DFT results

PBEsol predicts that cubic ZrN in F-43m, #216 (remark: without LO-TO splitting) has a highest-frequency Γ mode without LO–TO splitting of 496 cm⁻¹.
rev-vdW-DF2 predicts that orthorhombic ordered SnCdSe0.5Te1.5 in Pmm2, #25 (+1.2% strain applied along the [001] axis) has a cell volume per atom of 29 A^3/atom.
r2SCAN predicts that orthorhombic ZrTi2N3 in Immm, #71 has a density of states N(E) averaged over approximately EF ± 0.2 eV of 0.412 states/eV per atom.
PET-OMat-S (machine-learned potential) predicts that rhombohedral Fe2PI in R-3m, #166 (remark: without LO-TO splitting) has a highest-frequency Γ mode without LO–TO splitting of 385 cm⁻¹.
CHGNet 0.3.0 (machine-learned potential) gives GeSi2N4 in Imma (+2.4% uniaxial strain along [100]) a cell volume per atom of 9 A^3/atom.
PBE predicts that monoclinic LiAgN2O4 in Cm, #8 (remark: doubtful) has an electron band mass of 2.96 m0.
PBE gives orthorhombic CaH2 (strained +6.75% in shear between [001] and [100]) a calculated smallest direct gap of 3.631 eV.
HSE06 gives rock-salt ScN in Fm-3m (+2.25% shear strain between [001] and [110]) a calculated energy band gap of 0.8 eV. When unstrained ScN (Fm-3m) is measured, the band gap is 0.9 eV.